DFT results

At the hybrid DFT (HSE06) level, Ga substituting for In in Ti2InN in R-3m (1 in 7) shows an energy of substitution of -0.4 eV.

At the rMS-RPBEl level, Ga substituting for Cr in AlB2-type CrB2 in P6/mmm (1 in 8) (remark: doubtful: it includes the strain energy of another functional's geometry) shows an energy of substitution of 3.1 eV.

According to PBEsol+D3(BJ), indium on the aluminum site (In_Al) in SrAl₂Se₄ in No. 66 (1 out of 16) (remark: doubtful: it includes the strain energy of another functional's geometry) has an energy of substitution of 1.0 eV.

According to DFT-PBEsol, Na substituting for Ca in CaSc2O4 in Cmcm (1 in 6) has an energy of substitution of 4.7 eV.

At the r2SCAN-L level, P substituting for S in Ag3SF2 in C2/m (1 in 5) (remark: doubtful: it includes the strain energy of another functional's geometry) shows an energy of substitution of 0.9 eV.

At the DFT (LDA) level, phosphorus on the oxygen site (P_O) (site 2 of 4) in SrBi₂O₄ in No. 12 (1 out of 16) (remark: doubtful: it includes the strain energy of another functional's geometry) shows an energy of substitution of 5.3 eV.

At the r2SCAN+rVV10 level, zinc on the nickel site (Zn_Ni) (4-fold site) in AuNi₅Te₈ in No. 119 (1 out of 10) shows an energy of substitution of -0.1 eV.

According to vdW-DF-C09, Lu substituting for In in CuInTe2 in I-42d (1 in 8) (remark: doubtful: it includes the strain energy of another functional's geometry) has an energy of substitution of -1.5 eV.

At the DFT-PBEsol level, phosphorus on the carbon site (P_C) in SrHfB₂C₂ in No. 164 (1 out of 8) shows an energy of substitution of 0.7 eV.

At the r2SCAN+rVV10 level, indium on the bismuth site (In_Bi) (site 4 of 4) in Bi₈Te₃ in No. 12 (1 out of 24) (remark: doubtful) shows an energy of substitution of 0.6 eV.

According to DFT (r2SCAN), lanthanum on the barium site (La_Ba) in BaSi₂ in No. 166 (1 out of 8) has an energy of substitution of -0.5 eV.

According to DFT-PBEsol, phosphorus on the oxygen site (P_O) (5-fold site) in Sr₃V₂O₈ in No. 166 (1 out of 32) has an energy of substitution of 6.3 eV.